Calculated properties

BiIn2Sb3Te9 (space group Cm), 2D sheet, 2L by HSE06+D3 => ionization energy 5.19 eV
SSc4Te5(010) surface (space group C2/m), t_film = 7.8 Å by HSE06 => ionization energy 5.08 eV
CoGeO3(001) surface (space group C2/c), t_film = 9.9 Å by GAM => ionization energy 5.30 eV
CdPb4S5(001) surface (space group I4/m), t_film = 8.8 Å by r2SCAN => ionization energy 4.80 eV
O5PV, neutral vanadium monovacancy in a sheet, supercell size: 28 atoms by LDA (remark: doubtful) => ionization energy 8.11 eV
CdO(111) surface (space group Pm-3n), t_film = 7.2 Å by BLYP => ionization energy 5.56 eV
Cd3MgS3Se(11-20) surface (space group P3m1), t_film = 4.1 Å by LDA => ionization energy 6.36 eV
C4Hf2SiZr(11-20) surface (space group P3m1), t_film = 8.7 Å by r2SCAN => ionization energy 3.60 eV
BaI4(100) surface (space group P-1), t_film = 11.5 Å by r2SCAN => ionization energy 6.27 eV
Cl2NbSe2 (space group P-1), 2D sheet, 1-layer by rev-vdW-DF2 => ionization energy 5.42 eV
InAlS2 (space group Ima2), (010) surface, 13.5 Å film by PBEsol => ionization energy 5.03 eV
FrCuO (space group Cmcm), (100) surface, 12.2 Å film by r2SCAN+D4 => ionization energy 2.14 eV